Simulation summary

With DFT (PBE), we obtain for a 2D form of BiSbI6 (ε = +2% along the shortest lattice translation, zero transverse strain) an energy relative to the unstrained structure of 0.796 meV/atom and a σ2D (uniaxial, tensile positive) of 0.213 N/m. Calculations on Lu4CoSn8 [Pmm2] ((001) in-plane biaxial strain of +1%, no out-of-plane cell relaxation) with MACE-MPA-0 (machine-learned potential) yield an energy relative to the unstrained structure of 2.241 meV/atom and a mean in-plane stress σ∥ (positive = tensile) of 1.452 GPa.